First-principles data

* ordered Hf0.5Zr0.5O2 in Pc, Al-for-Zr substitution, M_tot = 2 μ_B at q = +1, M_tot = 1 μ_B at q = 0: HSE06 hybrid DFT (remark: the same atoms are lower as another defect; the host also self-traps holes; from an extrapolated curve; such barriers missed their lab check, and real ones can be far lower) classical activation energy for hole capture at charge 0, from the CC diagram 0.08 eV, Marcus-theory energy barrier to hole capture, initial charge 0 0.09 eV
* GaAs, Cu-for-Ga substitution, M_tot = 2 μ_B at q = 0, M_tot = 1 μ_B at q = -1: r2SCAN meta-GGA (remark: depends on the cell's size; from an extrapolated curve; such barriers missed their lab check, and real ones can be far lower) classical electron capture barrier at charge 0 from the configuration coordinate diagram 2.11 eV, classical activation energy for hole capture at charge -1, from the CC diagram 0.10 eV
* low quartz (SiO2), Ge-for-Si substitution paired with an O vacancy defect, net spin moment: 1 μB for charge +1, 0 μB for charge 0, metastable defect configuration for charge +1: r2SCAN meta-GGA (remark: one charge is never the lowest (negative U); from an extrapolated curve; such barriers missed their lab check, and real ones can be far lower) classical electron capture barrier at charge +1 from the configuration coordinate diagram 2.01 eV, classical activation energy for hole capture at charge 0, from the CC diagram 0.24 eV, Marcus-theory energy barrier to hole capture, initial charge 0 0.29 eV
* InGaZnO4 in P2/m, Si on Ga's site next to a vacancy of In, with its cations ordered, on the In site with 6 O neighbours at a mean 2.19 Å, net spin 1 μB at charge -1 and 0 μB at charge -2: HISS (remark: such barriers missed their lab check, and real ones can be far lower) classical electron capture barrier at charge -1 from the configuration coordinate diagram 0.12 eV, Eb (Marcus), electron capture, q = -1 0.14 eV, Marcus-theory energy barrier to hole capture, initial charge -2 0.04 eV
* alpha-Al2O3 in R-3c, W on Al's site, net spin 1 μB at charge +2 and 2 μB at charge +1: r2SCAN meta-GGA (remark: a lower state was found; from an extrapolated curve; such barriers missed their lab check, and real ones can be far lower) classical activation energy for hole capture at charge +1, from the CC diagram 0.44 eV
* cubic In2O3, Mg-for-In substitution paired with an In vacancy defect, on In bonded to 6 O at 2.18 Å on average and In bonded to 6 O at 2.19 Å on average, magnetization 0 μB per cell at charge -2 and 1 μB per cell at charge -3, not the lowest-energy form at charge -2: HSE06 hybrid DFT (remark: one charge is never the lowest (negative U); a lower electronic state was found; the pair isn't bound at some charges; one vibration describes it poorly; the host also self-traps holes; such barriers missed their lab check, and real ones can be far lower) classical activation energy for hole capture at charge -3, from the CC diagram 0.06 eV
* GaN, F-for-N substitution paired with a S-for-N substitution, net spin moment: 0 μB for charge +3, 1 μB for charge +2, metastable defect configuration for charge +3: HSE06 hybrid DFT (remark: one charge is never the lowest (negative U); the pair isn't bound at some charges; one vibration describes it poorly; from an extrapolated curve; such barriers missed their lab check, and real ones can be far lower) classical electron capture barrier at charge +3 from the configuration coordinate diagram 0.00 eV, Eb (Marcus), electron capture, q = +3 0.01 eV, Marcus-theory energy barrier to hole capture, initial charge +2 0.12 eV
* m-HfO2, W-for-Hf substitution paired with a Hf vacancy defect, M_tot = 0 μ_B at q = -2, M_tot = 1 μ_B at q = -3: r2SCAN meta-GGA (remark: such barriers missed their lab check, and real ones can be far lower) classical electron capture barrier at charge -2 from the configuration coordinate diagram 0.06 eV, Eb (Marcus), electron capture, q = -2 0.04 eV
* Si, Ge substitutional paired with a Zn substitutional, M_tot = 1 μ_B at q = -1, M_tot = 0 μ_B at q = -2: r2SCAN meta-GGA (remark: such barriers missed their lab check, and real ones can be far lower) classical electron capture barrier at charge -1 from the configuration coordinate diagram 0.09 eV, Eb (Marcus), electron capture, q = -1 0.21 eV, Marcus-theory energy barrier to hole capture, initial charge -2 0.70 eV
* 4H-SiC in P63mc, O on C's site next to Sc on Si's site, on the hexagonal site of C and the quasi-cubic site of Si, net spin 0 μB at charge +1 and 1 μB at charge 0: r2SCAN meta-GGA (remark: from an extrapolated curve; such barriers missed their lab check, and real ones can be far lower) classical electron capture barrier at charge +1 from the configuration coordinate diagram 0.04 eV, Eb (Marcus), electron capture, q = +1 0.04 eV, Marcus-theory energy barrier to hole capture, initial charge 0 0.34 eV
* β-Ga2O3 in C2/m, N on O's site next to a vacancy of Ga, on the Ga site with 4 O neighbours at a mean 1.84 Å and the O site with 3 Ga neighbours at a mean 1.87 Å, net spin 2 μB at charge 0 and 1 μB at charge -1: HISS (remark: one charge is never the lowest (negative U); such barriers missed their lab check, and real ones can be far lower) classical electron capture barrier at charge 0 from the configuration coordinate diagram 0.00 eV, Eb (Marcus), electron capture, q = 0 0.00 eV
* monoclinic ZrO2 in P21/c, Pt on Zr's site, net spin 1 μB at charge -1 and 0 μB at charge -2, in a metastable form at charge -1: HSE06 hybrid DFT (remark: one charge is never the lowest (negative U); such barriers missed their lab check, and real ones can be far lower) classical electron capture barrier at charge -1 from the configuration coordinate diagram 0.96 eV, Eb (Marcus), electron capture, q = -1 0.96 eV